Calculated properties

Q: What does r2SCAN+rVV10 shifted to the HSE06 gap give for Cs3Ce2AgS6 (C2/m)?
A: The refractive index in the long-wavelength limit is 2.41, the electronic dielectric constant is 5.83, the optical constant n at 589 nm is 3.16, the long-wavelength Δn is 0.260, the optical birefringence at 589 nm is 1.162 and the direct absorption edge (α = 1 μm⁻¹) is 1.89 eV.

Q: What does r2SCAN shifted to the HSE06 gap give for Zn3GaRhO6 (R3m)?
A: The refractive index in the long-wavelength limit is 2.10, the electronic dielectric constant is 4.40, the optical constant n at 589 nm is 2.18, the long-wavelength Δn is 0.127, the optical birefringence at 589 nm is 0.151 and the direct absorption edge (α = 1 μm⁻¹) is 3.46 eV.

Q: What does r2SCAN shifted to the HSE06 gap give for BiMgO$_{5}$As (No. 2)?
A: The refractive index in the long-wavelength limit is 1.95, the electronic dielectric constant is 3.79, the optical constant n at 589 nm is 1.99, the long-wavelength Δn is 0.072, the optical birefringence at 589 nm is 0.078 and the constringence is 31.

Task: estimate the r2SCAN+U shifted to the HSE06 gap result for MgMnV(PO4)2F2 (P1).
Answer: refractive index in the long-wavelength limit 1.82, electronic dielectric constant 3.31, optical constant n at 589 nm 2.47, long-wavelength Δn 0.426, optical birefringence at 589 nm 1.850 and direct absorption edge (α = 1 μm⁻¹) 2.18 eV

Q: What does r2SCAN+rVV10 shifted to the HSE06 gap give for Hg$_{3}$CsCl$_{7}$ (No. 12)?
A: The refractive index in the long-wavelength limit is 1.93, the electronic dielectric constant is 3.72, the optical constant n at 589 nm is 1.98, the long-wavelength Δn is 0.285, the optical birefringence at 589 nm is 0.317 and the constringence is 23.

Q: What does r2SCAN+rVV10 shifted to the HSE06 gap give for C6H15Cl2N (P-1)?
A: The refractive index in the long-wavelength limit is 1.60, the electronic dielectric constant is 2.56, the optical constant n at 589 nm is 1.61, the long-wavelength Δn is 0.051, the optical birefringence at 589 nm is 0.054 and the constringence is 61.

Q: What does r2SCAN shifted to the HSE06 gap give for AlTa(PO4)2(SO4) (Cc)?
A: The refractive index in the long-wavelength limit is 1.67, the electronic dielectric constant is 2.78, the optical constant n at 589 nm is 1.69, the long-wavelength Δn is 0.033, the optical birefringence at 589 nm is 0.037 and the constringence is 41.

Task: estimate the r2SCAN shifted to the HSE06 gap result for ordered BeTe$_{0.5}$Se$_{0.5}$ (No. 115).
Answer: refractive index in the long-wavelength limit 2.50, electronic dielectric constant 6.24, optical constant n at 589 nm 2.61, long-wavelength Δn 0.007, optical birefringence at 589 nm 0.011 and direct absorption edge (α = 1 μm⁻¹) 3.71 eV

Experimentally, CdTe (F-43m) has a refractive index of 2.8 (at 1060 nm, 298 K). Experimentally, CdTe (zincblende, F-43m) has an electronic permittivity of 7.1 (300 K).
Q: What does r2SCAN+rVV10 shifted to the HSE06 gap give for CdTe (No. 59)?
A: The refractive index in the long-wavelength limit is 2.79, the electronic dielectric constant is 7.81, the optical constant n at 589 nm is 3.28, the long-wavelength Δn is 0.053, the optical birefringence at 589 nm is 0.128 and the direct absorption edge (α = 1 μm⁻¹) is 1.76 eV.

Task: estimate the r2SCAN+rVV10 shifted to the HSE06 gap result for ScCs$_{3}$Sb$_{2}$ (No. 72).
Answer: refractive index in the long-wavelength limit 2.50, electronic dielectric constant 6.25, optical constant n at 589 nm 3.27, long-wavelength Δn 0.170, optical birefringence at 589 nm 0.237 and direct absorption edge (α = 1 μm⁻¹) 1.63 eV

Q: What does r2SCAN+rVV10 shifted to the HSE06 gap give for C$_{28}$H$_{29}$NO$_{5}$ (No. 1)?
A: The refractive index in the long-wavelength limit is 1.71, the electronic dielectric constant is 2.92, the optical constant n at 589 nm is 1.74, the long-wavelength Δn is 0.140, the optical birefringence at 589 nm is 0.158 and the constringence is 28.

Task: estimate the r2SCAN shifted to the HSE06 gap result for LaSrON (No. 57).
Answer: refractive index in the long-wavelength limit 2.17, electronic dielectric constant 4.71, optical constant n at 589 nm 2.33, long-wavelength Δn 0.086, optical birefringence at 589 nm 0.137 and direct absorption edge (α = 1 μm⁻¹) 2.41 eV

Q: What does r2SCAN+rVV10 shifted to the HSE06 gap give for NpFr$_{2}$Cl$_{6}$ (No. 225)?
A: The refractive index in the long-wavelength limit is 1.73, the electronic dielectric constant is 2.99, the optical constant n at 589 nm is 1.75, the constringence is 41, the direct absorption edge (α = 1 μm⁻¹) is 3.83 eV and the calculated absorption edge offset above E$_{g}$ is 0.16 eV.

Task: estimate the r2SCAN+rVV10 shifted to the HSE06 gap result for U$_{2}$CeCs$_{2}$Se$_{6}$ (No. 12).
Answer: refractive index in the long-wavelength limit 2.89, electronic dielectric constant 8.34, optical constant n at 589 nm 2.10, long-wavelength Δn 1.436, optical birefringence at 589 nm 0.210 and direct absorption edge (α = 1 μm⁻¹) 0.66 eV

Task: estimate the r2SCAN shifted to the HSE06 gap result for BaHfP$_{2}$O$_{8}$ (No. 147).
Answer: refractive index in the long-wavelength limit 1.68, electronic dielectric constant 2.82, optical constant n at 589 nm 1.70, long-wavelength Δn 0.025, optical birefringence at 589 nm 0.026 and constringence 61

Task: estimate the r2SCAN shifted to the HSE06 gap result for Gd$_{4}$Li$_{4}$Rb$_{2}$S$_{9}$ (No. 12).
Answer: refractive index in the long-wavelength limit 2.19, electronic dielectric constant 4.80, optical constant n at 589 nm 2.30, long-wavelength Δn 0.069, optical birefringence at 589 nm 0.084 and constringence 15

Q: What does r2SCAN+rVV10 shifted to the HSE06 gap give for NpYLi$_{2}$Te$_{4}$ (No. 10)?
A: The refractive index in the long-wavelength limit is 2.81, the electronic dielectric constant is 7.91, the optical constant n at 589 nm is 3.12, the long-wavelength Δn is 0.311, the optical birefringence at 589 nm is 0.351 and the direct absorption edge (α = 1 μm⁻¹) is 1.29 eV.

Task: estimate the r2SCAN+rVV10 shifted to the HSE06 gap result for Ac$_{2}$PrRb$_{3}$Se$_{6}$ (No. 12).
Answer: refractive index in the long-wavelength limit 2.19, electronic dielectric constant 4.81, optical constant n at 589 nm 2.32, long-wavelength Δn 0.105, optical birefringence at 589 nm 0.140 and constringence 12

Q: What does r2SCAN+U shifted to the HSE06 gap give for SnMnO$_{3}$ (No. 161)?
A: The refractive index in the long-wavelength limit is 2.01, the electronic dielectric constant is 4.04, the optical constant n at 589 nm is 2.11, the long-wavelength Δn is 0.054, the optical birefringence at 589 nm is 0.109 and the direct absorption edge (α = 1 μm⁻¹) is 2.24 eV.

Task: estimate the r2SCAN+U shifted to the HSE06 gap result for Cs$_{3}$CoN$_{6}$O$_{12}$ (No. 202).
Answer: refractive index in the long-wavelength limit 1.74, electronic dielectric constant 3.03, optical constant n at 589 nm 1.79, constringence 20, direct absorption edge (α = 1 μm⁻¹) 4.56 eV and calculated absorption edge offset above E$_{g}$ 0.03 eV

As measured, Bi2O2(TeO3) (Aem2) has a refractive index of 2.36 (smirnite, at 589 nm, middle principal value).
Task: estimate the r2SCAN+rVV10 shifted to the HSE06 gap result for Bi2O2(TeO3) (Aem2).
Answer: refractive index in the long-wavelength limit 2.25, electronic dielectric constant 5.06, optical constant n at 589 nm 2.34, long-wavelength Δn 0.047, optical birefringence at 589 nm 0.056 and constringence 19

Task: estimate the r2SCAN+rVV10 shifted to the HSE06 gap result for Rb$_{3}$HS (No. 2).
Answer: refractive index in the long-wavelength limit 1.74, electronic dielectric constant 3.03, optical constant n at 589 nm 1.81, long-wavelength Δn 0.015, optical birefringence at 589 nm 0.019 and constringence 14

Task: estimate the r2SCAN shifted to the HSE06 gap result for CuS$_{3}$O$_{9}$ (No. 9).
Answer: refractive index in the long-wavelength limit 1.66, electronic dielectric constant 2.76, optical constant n at 589 nm 1.69, long-wavelength Δn 0.114, optical birefringence at 589 nm 0.123 and constringence 30

Q: What does r2SCAN+rVV10 shifted to the HSE06 gap give for GeH$_{2}$SI$_{2}$ (No. 36)?
A: The refractive index in the long-wavelength limit is 2.33, the electronic dielectric constant is 5.42, the optical constant n at 589 nm is 2.79, the long-wavelength Δn is 0.095, the optical birefringence at 589 nm is 0.810 and the direct absorption edge (α = 1 μm⁻¹) is 2.18 eV.